Formula	Symmetry	Case	Theory	Remark	Result
orthorhombic iridium monosilicide (IrSi)	Pnma	free-standing [010] NW (diameter 0.58 nm), 6-atom Ir$_{3}$Si$_{3}$ repeat unit	PBEsol on rescaled r2SCAN geometries	this method missed its lab check on elements' work functions	work function 4.58 eV
wurtzite-structure AlN with 8.33% of its cation sites occupied by Y	-	(0001) film, +3% biaxial strain, one Al$_{44}$Y$_{4}$N$_{48}$ SQS	r2SCAN+rVV10	-	mass density ρ 3.390 g/cc; effective frequency of polar phonons polarized perpendicular to c 589 cm^-1; ω$_{eff}$,∥ of the polar phonons (∥ c) 533 cm^-1
polar orthorhombic (Pca21) Hf0.5Zr0.5O2 with uncompensated vacancies on 1.56% of the O sites	-	(001) film at +2% biaxial strain, one quasi-random Hf16Zr16O63 cell, single domain, axis 1 the long one and 3 along the polarization as counted from fluorite	r2SCAN+rVV10	not checked against measurements	stiffness coefficient C44 87 GPa; stiffness coefficient C55 77 GPa; stiffness coefficient C66 111 GPa
the gas-phase dissociation Al(allyl)2⁺ → Al(allyl)⁺ (rearranged) + allyl	-	-	ωB97M-V//ωB97X-D3(BJ)	not checked against measurements	dissociation energy D_0 2.89 eV
TiN(001)/amorphous HfO$_{2}$/TiN(001) with an excess of 5.2 O atoms nm⁻²	-	O atom (bonded to 1 Ti at 1.90 Å and 2 Hf at 1.98 to 2.38 Å; 3.0 Å from the defect's centre; 2.3 Å into the amorphous HfO2 from the electrode's outer plane) at interstitial Cl (2.3 Å into the amorphous HfO2 from the electrode's outer plane) in a stack	LAK ΔSCF on r2SCAN geometries	atoms' shifts narrowly missed their lab check; one small model of the interface; the stack has a lower, rebuilt form; includes a wider rearrangement of the stack	defect-induced shift in the O 1s binding energy of the same atom -0.52 eV
pristine NiAl (110) facet	-	surface Ni atom (bonded to 6 Al and 4 Ni, and to Cl of the adsorbate; 0.1 Å below the adsorbate-free surface's top heavy atom; one of 4 alike) beside reacted PCl3 (split into P (on Al and Ni) and 3 × Cl (on Al and Ni)), at a coverage of 1.08/nm²	r2SCAN on r2SCAN+rVV10 geometries	other products may be lower	atoms-in-molecules (AIM) charge on Ni in the ground state -1.36 e; QTAIM charge of Ni in the presence of the core hole, including the hole's charge -0.61 e; spread of the Ni 2p3/2 initial-state shifts across like atoms (highest minus lowest) 0.14 eV
gaseous LaH(vinyl)2	-	name: hydridodivinyllanthanum	r2SCAN-D4//ωB97X-D3(BJ)	not checked against measurements	VIE 7.87 eV; adiabatic ionization energy (rearranged cation) 4.78 eV; vertical electron affinity 0.50 eV; AEA 0.58 eV; vertical detachment energy of the anion 0.67 eV
bare C54-TiSi2(001)	-	surface Ti atom (bonded to H and 8 Si, and to C and Ru of the adsorbate; level with the adsorbate-free surface's top heavy atom; one of 2 alike) beside intact adsorbed RuCp2, coverage 0.64 per nm²	PBEsol ΔSCF on r2SCAN+rVV10 geometries	its lab check passed, but had no case like this; the thin slab distorts; the surface is metastable, as it has a lower form; partly dissociated, with a bond stretched by over 18%	Ti 2p3/2 BE shift from the substrate signal 0.50 eV
gas-phase dissociation BH2(NEtMe) → BH(NEtMe) + H	-	-	PBE0-D3(BJ)//ωB97X-D3(BJ)	not checked against measurements	bond dissociation energy at 0 K 4.34 eV
interstitial H in amorphous In-Ga-Zn oxide (In:Ga:Zn = 1:1:2)	-	-	HSE06	a learned potential made the glass; not checked against measurements; the RPA puts such levels lower in energy	intersite standard deviation of the (+1/-1) level position (hydride centres only in the -1 state) 0.19 eV
pristine W(110)	-	reaction [S]* + HfCp2Cl2 → Cl* + [S]Hf(C5H5)2Cl* (HfCp2Cl2 = dichlorobis(cyclopentadienyl)hafnium) at a full inhibitor layer of butanethiol (bound by BuSH → C4H9* + S* + ½ H2; 2.7 per nm²), in-plane cell area 1.48 nm²	r2SCAN+rVV10	not checked against measurements; the separated products may be too high	overall energy change of reaction from isolated reactants to isolated products 4.07 eV
gaseous SnCl2(CO)	-	name: carbonyldichlorotin	ωB97M-V without VV10//ωB97X-D3(BJ)	-	magnitude of the dipole moment 3.43 D